Compound	Symmetry	Case	Method	Remark	Result
wurtzite AlN	P63mc	Hf on Al's site next to a vacancy of Al, charge -1, spin 1/2, about C1 symmetry, nucleus: N with 4 Al at 1.89 to 1.90 Å, 2.89 Å from the atom with the most spin	r²SCAN on HSE06 geometries	-	¹⁴N quadrupole coupling constant e²qQ/h -0.06 MHz; spin-up minus spin-down electron count in the atom's Voronoi cell 0.037 electrons
the reaction Co(acac)2(g) + 6 HCOOH(g) → Co(s) + 16 CO(g) + 13 H2(g)	-	acac: acetylacetonate	RPBE//rev-vdW-DF2	this method missed its lab check, putting depositions too far uphill	E_elec(products) − E_elec(reactants) 17.62 eV; Gibbs free energy change at 200 °C for gaseous reactants and products each at 1 bar -0.57 eV; Gibbs free energy change at 300 °C for gaseous reactants and products each at 1 bar -3.63 eV; Gibbs free energy change at 400 °C for gaseous reactants and products each at 1 bar -6.70 eV
α-cristobalite SiO2(101) slab with 4.9 single Si–OH groups per square nanometer of surface	-	reaction O-SiH2(SiH3)* + H2O → O-SiH2(OH)* + SiH4 (co-reactant's ligand exchange; following O-H* + Si3H8 → O-SiH2(SiH3)* + SiH4; the grafted Si is bonded to one O of the surface), 1.63 nm² cell	transition-state theory on r²SCAN+rVV10	this method missed its lab check on barriers	lg(k/s⁻¹) for passage over the barrier from the adsorbed state at 300 °C -1.1; lg(k/s⁻¹) for passage over the barrier from the adsorbed state at 400 °C 0.7
the aqueous cleavage of the Ge-O bond of Ge(GeH3)(OH)2-OGeH3 (a cluster model of germanium's native oxide) by acid hydrolysis with H3O⁺	-	3 further explicit waters, etchant at 1 mol/L, associative path	ωB97M-V/SMD//B3LYP-D4	this method missed its lab check; probably too high, as the hydronium must stay beside the bond	activation free energy at 25 °C (largest rise from the reactants or any earlier minimum) 41.6 kJ/mol; log10 of the Eyring rate constant per bond (s⁻¹) at 25 °C and 1 M etchant 5.5; log_10 of the per-bond second-order Eyring rate constant (M⁻¹ s⁻¹) at 25 °C in the dilute limit 5.5
Al-Sb bond breaking by HCl(aq) in AlSb modeled as an AlCl2(H2O)-SbH2 cluster	-	3 further explicit waters, etchant at 1 mol/L, its parts already together, direct path with no adduct	PBE0-D3(BJ)/SMD//B3LYP-D4	this method missed its lab check; the metal has fewer neighbors than in many solids, so may react far more easily than its film; the metal may hold too few waters; ωB97M-V's barriers on metals are below measured ones	activation free energy at 25 °C (largest rise from the reactants or any earlier minimum) 58.4 kJ/mol; per-bond log10 TST rate (rate in s⁻¹) for 1 M preassociated etchant at T = 25 °C 2.6
Ni(Me-amd) adsorbed on Si-terminated NiSi2(111) precovered with 5.2 CH3 per nm²	-	1.15 nm² cell, Me-amd: N,N'-dimethylacetamidinate	rev-vdW-DF2	this method missed its lab check on clean surfaces	formation energy taking Ni(s), CH4(g), NH3(g) and H2(g) as the reference states 2.80 eV; change in E_ads with respect to the pristine surface (positive = less strongly bound) 0.44 eV
reaction Rh(cod)(Cp)* → Rh(cod)* + (Cp)* on Rh(211) precovered with 7.9 NH per nm²	-	1.78 nm² cell, cod: 1,5-cyclooctadiene	harmonic transition-state theory on RPBE//rev-vdW-DF2	may be too fast, as any rise to the separated fragments isn't counted	log10 of the reactive sticking probability at 300 °C, assuming no blocking by the layer -41.6
amorphous In-Ga-Zn oxide (In:Ga:Zn = 2:1:3)	-	O atom (bonded to 1 In, 1 Ga and 2 Zn; 3.01 Å from the defect) at interstitial H (charge +1; as a hydroxyl; nearest metals In at 2.4 Å, Zn at 2.4 Å, Zn at 2.5 Å, Zn at 2.6 Å and Zn at 2.7 Å)	HSE06 on r²SCAN geometries	such values missed their lab check; a learned potential made the glass	nuclear quadrupole coupling constant C_Q of ¹⁷O 2.46 MHz
V_O + S near the interface of a-Al2O3 on a-InGaZnO4	-	0.6 Å into the amorphous Al2O3 from interface 1	HISS	one site in one model; the passivant doesn't stay bonded at the defect; includes a wider rearrangement of the stack; an unsure charge correction; its depth differs with its charge; the same calculation in HSE06 missed its lab check	E(+6/+4) − EV, with EV of amorphous InGaZnO4 1.76 eV
a-In-Zn-O (cation ratio In:Zn = 5:1)	-	O atom (of a hydroxyl; neighbours In at 2.12 Å (which has 5 O), In at 2.21 Å (6 O); H at 0.993 Å; 0.99 Å from the defect) at interstitial H (charge +1; as a hydroxyl; nearest metals In at 2.6 Å, In at 2.7 Å, In at 2.8 Å, In at 2.9 Å and In at 3.1 Å), 1 eV broadening, energy scale calibrated to ZnO's measured peak	r²SCAN with half a core hole	such values missed their lab check; a learned potential made the glass	O K-edge absorption onset at a cross section of 0.25 Mb 532.63 eV; absorption-weighted mean photon energy ⟨E⟩ at the O K edge from 528 to 548 eV 539.63 eV; O K-edge XAS peak position (1st of 3 peaks) 534.6 eV; energy position of oxygen K-edge XANES peak 2 of 3 539.9 eV; oxygen K-edge NEXAFS peak position (3rd peak out of 3) 544.3 eV
free-standing ZrO2 slab (parent phase: non-polar orthorhombic Pbcn, orientation: (100), cation layers: 6)	-	indexed on a 5.0 × 5.6 × 5.2 Å cell, with 1 × (O replaced by NH) on each face per 29 Å² cell	LDA on r²SCAN+rVV10 geometries	not checked against measurements; the Pbcn crystal isn't quite a minimum; the bare film is only metastable; it may have no barrier to the lower form; only metastable	reaction energy ΔE per replacement of O with NH on the pristine film, consuming NH3 and releasing H2O (negative if favourable) 0.832 eV
gas-phase protolysis Cu(hfac)(vtms) + H2O2 → Cu(vtms)(OOH) + Hhfac	-	Hhfac: hexafluoroacetylacetone (enol), hfac: hexafluoroacetylacetonate, vtms: vinyltrimethylsilane, SiC5H12	ωB97X-D3(BJ)	-	length of the first reactant's copper–oxygen bond undergoing reaction 1.97 Å; Cu–O Mayer bond order in the first reactant (reacting bond) 0.84; Hirshfeld charge of Cu in the first reactant 0.46 e; H–O bond length (reacting bond, second reactant) 0.97 Å; MBO of the reacting H–O bond in reactant 2 0.98
formation of [Ga(C2O4)3]³⁻ and 2 H2O from [Ga(C2O4)2(H2O)2]⁻ and C2O4²⁻ in water	-	ligand, in any protonation state: oxalate	ωB97M-V/C-PCM//B3LYP-D4 with no outer waters	the same calculation in ωB97M-V/SMD missed its lab check	log10 K_assoc at T = 25 °C 21.6
tantalum nitride	#187	freestanding 3.05-nm-thick (10-10)-oriented thin film, 24 atomic layers, unlike faces with the top one Ta-terminated, 300 K, current along [0001], by projection on atomic spheres	r²SCAN	-	ballistic conductance projected onto layer 13 from the top (Ta), normalised to the total 1.4 %; ballistic conductance projected onto layer 14 from the top (N), normalised to the total 0.2 %; ballistic conductance projected onto layer 15 from the top (Ta), normalised to the total 1.3 %; ballistic conductance projected onto layer 16 from the top (N), normalised to the total 0.2 %; ballistic conductance projected onto layer 17 from the top (Ta), normalised to the total 2.1 %; ballistic conductance projected onto layer 18 from the top (N), normalised to the total 0.3 %
water attack on Si(OH)3-F with Si–F bond rupture in aqueous media	-	2 further explicit waters, in pure water, associative path	ωB97M-V/SMD//B3LYP-D4	this method missed its lab check; the change with temperature is unreliable	activation free energy at 80 °C (largest rise from the reactants or any earlier minimum) 88.7 kJ/mol; log10 k (Eyring, per bond, k in s⁻¹, 80 °C, pure water) -0.3; activation free energy at 160 °C (largest rise from the reactants or any earlier minimum) 104.2 kJ/mol; log10 k (Eyring, per bond, k in s⁻¹, 160 °C, pure water) 0.4
barium stannate	#221	(100) cleavage, cubic perovskite structure, cut between atomic planes 2.07 Å apart, with Ba and O outermost on one side and Sn and O on the other	HSE06 on r²SCAN geometries	not checked against measurements; may depend on the slab's thickness	Griffith work of fracture after relaxation in a 1×1 in-plane cell (both fracture surfaces together) 2.24 J/m^2
reaction Ni(acac)2* → Ni(acac)* + acac* on Al/Ni-terminated NiAl(110) precovered with 21.9 Ni per nm²	-	1.64 nm² cell, acac: acetylacetonate	harmonic transition-state theory on optB88-vdW//rev-vdW-DF2	the same calculation in rev-vdW-DF2 missed its lab check on clean surfaces' barriers; the program warned about an electronic state; only an estimate, as no saddle converged; may be too fast, as any rise to the separated fragments isn't counted	base-10 logarithm of the forward reaction rate constant in s⁻¹ at 200 °C 5.8; base-10 logarithm of the forward reaction rate constant in s⁻¹ at 300 °C 7.3; base-10 logarithm of the forward reaction rate constant in s⁻¹ at 400 °C 8.4
amorphous mixed oxide of indium, gallium and zinc in the atomic proportions 3:2:1	-	Ga atom (bonded to 4 O; 3.15 Å from the defect) at interstitial H (charge -1; as H on metal; nearest metals Zn at 1.7 Å, Zn at 1.8 Å, Ga at 3.1 Å, Zn at 3.1 Å and Ga at 3.2 Å)	HSE06 on r²SCAN geometries	such values missed their lab check; a learned potential made the glass; usually not the lowest form at this charge	C_Q(⁷¹Ga) 11.0 MHz
V_O + N near the interface of a-HfO2 on a-InGaZn4O7	-	1.0 Å into the amorphous HfO2 from interface 1	r²SCAN	one site in one model; shallow levels aren't counted; includes a wider rearrangement of the stack; a more oxidized form may be more stable	stable charge state q at EF = EV (amorphous InGaZn4O7) 5 e
interstitial N2 in amorphous InGaZnO_x (In:Ga:Zn = 2:1:1)	-	at a site beside a void where it rests at charge 0 as an N2 molecule, with N bonded to In at 2.51 Å, and N bonded to Zn at 2.38 Å, In at 2.62 Å, Fermi level at the conduction band minimum, against N2 gas	r²SCAN	a learned potential made the glass; not checked against measurements; without dispersion; one site in one model	E_f (q = 0) 1.15 eV
amorphous mixed oxide of indium, gallium and zinc in the atomic proportions 2:3:1	-	O atom (neighbours Zn at 1.98 Å (which has 5 O), In at 2.14 Å (6 O), In at 2.22 Å (4 O), In at 2.35 Å (6 O); 3.53 Å from the defect) at an O vacancy (charge 0; the missing O was bonded to 1 In, 1 Ga and 1 Zn; nearest metals In at 1.8 Å, Ga at 2.0 Å, Zn at 2.2 Å, In at 3.3 Å and In at 3.5 Å)	r²SCAN	not checked against measurements; a learned potential made the glass; includes a lasting rearrangement of the glass; with the core hole its sign may differ	O 1s BE shift (initial state only) vs. mean O BE of the defect-free film -0.01 eV; O 1s binding energy shift in the initial-state approximation, relative to the same atom without the defect -0.50 eV
solid Sc(C12H19N2)3 (C12H19N2 has SMILES CC(C)N=C(C#CC1CC1)[N-]C(C)C)	-	molecular crystal, space group P-1, 2 formula units per primitive cell, hypothetical packing copied from the Ho analogue, an ordered model of a disordered crystal	r²SCAN+rVV10//rev-vdW-DF2	the same calculation in rev-vdW-DF2 missed its lab check on differences between like compounds	E_sub (no ZPE or thermal corrections) 203.4 kJ/mol; estimated sublimation enthalpy ΔH_sub at 298 K (static ΔE_sub − 2RT) 198.4 kJ/mol
amorphous InGaZnO4 quenched at 3 K/ps	-	O atom (of a hydroxyl; neighbours Zn at 1.90 Å (which has 4 O), Zn at 1.95 Å (4 O), Zn at 2.03 Å (5 O); H at 1.032 Å; 1.03 Å from the defect) at interstitial H (charge +1; as a hydroxyl; nearest metals Zn at 2.3 Å, Zn at 2.4 Å, Zn at 2.5 Å, Ga at 2.6 Å and In at 2.9 Å), 1 eV broadening, energy scale calibrated to ZnO's measured peak	LAK with a full core hole on r²SCAN geometries	not checked against measurements; a learned potential made the glass; includes a lasting rearrangement of the glass	O K-edge absorption cross section at the 1st of 4 peaks 1.19 Mb; X-ray absorption cross-section σ at the 2nd of 4 O K-edge peaks 1.17 Mb; maximum cross-section of the 3rd of 4 peaks in the O K-edge absorption spectrum 1.12 Mb; photoabsorption cross-section σ at O K-edge peak 4 of 4 0.38 Mb
near-interface C dangling bond (three C–Si back bonds) in polar-face 4H-SiC/SiO2 after O addition	-	0.9 Å into the 4H-SiC from interface 2, the C face, (000-1), of 4H-SiC against SiO2	HSE06	one site in one model	net spin magnetic moment in charge state 0 1 μB; nearest-neighbor distance of the O atom, to C, charge state 0 1.327 Å; IAO charge of the O atom, charge state 0 -0.38 e; maximum Hirshfeld spin moment on a single atom (O), charge state 0 0.57 μB
molybdenum monocarbide	#187	vacancy-mediated Hf diffusion, on Mo's site, paired with a vacancy of Mo	r²SCAN	not checked against measurements; activation energies built on it missed their lab check	in-plane migration barrier, (001) plane 3.02 eV; upper bound on the migration barrier for three-dimensional diffusion 3.17 eV; peak energy of the highest impurity–vacancy exchange step, measured from the most strongly bound impurity–vacancy pair 1.73 eV
Ge(111), with one H on each top Ge atom	-	etch step (*Ge)SiH2(OH) + H(g) → *Ge• + SiH3(OH)(g) (H• breaking the last Si-Ge back bond, from the Si side), 1.25 nm² cell	HSE06-D3(BJ)//r²SCAN+rVV10 with a CCSD(T) cluster correction	not checked against measurements	adsorption energy before reaction (negative if bound) 0.03 eV; reaction energy at infinite separation of both reactants and products -1.07 eV; ΔE_rxn (separated reactants → adsorbed products, before desorption) -1.34 eV; desorption energy of the gaseous reaction product 0.28 eV
ordered Hf0.5Zr0.5O2	#7	C-for-O substitution paired with a La-for-Hf substitution, polar orthorhombic phase, Hf and Zr in alternate (001) planes, charge +1, at a 4-fold site of O, C1 symmetry, atom: the defect's C, with 2 O, 2 Zr, 1 Hf and 1 La as neighbours	r²SCAN	-	maximum eigenvalue of the atom's 3×3 on-site Hessian block (all other atoms frozen) 26.9 eV/Å²; intermediate principal value of the onsite force-constant tensor Φii (all other atoms clamped) 19.1 eV/Å²; on-site force constant along the softest direction (all other atoms fixed) 13.3 eV/Å²
fluorinated w-ZnO(10-10), 11.9 F nm⁻²	-	F atom (in F6W; bonded to W, and to 2 Zn of the surface) of reacted WF6 (split into F5W (on O and Zn) and F (on Zn)), coverage 0.75 per nm²	HSE06 ΔSCF on r²SCAN+rVV10 geometries	its lab check passed, but had no case like this; the surface is metastable, as it has a lower form; other products may be lower	F 1s core-level binding energy (CLBE, from the surface's pre-adsorption vacuum level, aligned to one measured peak) 692.20 eV
clean In0.5Ga0.5As(110) surface	-	S atom (bonded to 2 H, and to Ga of the surface) of intact adsorbed H2S, coverage 0.69 per nm²	HSE06 ΔSCF on r²SCAN+rVV10 geometries	not checked against measurements; the alloy is an ordered stand-in	S 2p3/2 chemical shift referenced to the sulfur atom bonded to 2 H in the free H2S molecule -1.75 eV
MoP	P-6m2	Sc migration by the vacancy mechanism, on Mo's site, paired with a vacancy of Mo, rich limits set by the pure elements or spontaneous vacancies, ignoring other compounds	r²SCAN	this method missed its lab check; a structure wasn't relaxed in its final electronic state; diffusion in real samples may be far faster	activation energy of diffusion with equilibrium vacancies, Mo-rich 6.18 eV; activation energy of diffusion with equilibrium vacancies, P-rich 4.77 eV
H/Si(100)-(2×1) with H-Si-Si-H dimers	-	etch step I2(g) → I (held as an anion, near the surface but with no covalent bond to it) + I (on a further Si), with the surface's Si-Si parted, and Si-H formed (the first reaction of I2 near the Si-Si back bond of (*Si)SiI3; once the site has reacted with 2 HI), 1.18 nm² cell	r²SCAN+rVV10	-	ZPE(adsorbed reactant state) − ZPE(separated reactants) 0.01 eV; ΔZPE_rxn (separated reactants → product) 0.01 eV
CoSi	P213	free-standing 3.07 nm thick (100) film, 56 atomic layers, both faces Co/Si-terminated and cut 1.32 Å above the next Co/Si layer	r²SCAN	magnetic here, unlike the bulk, perhaps spuriously; functionals differ widely on its moments	N(EF) 0.236 states/(eV atom)